K3SrF5 (space group #14) was studied in DFT (r2SCAN), where its formation enthalpy equals -3.3 eV per atom.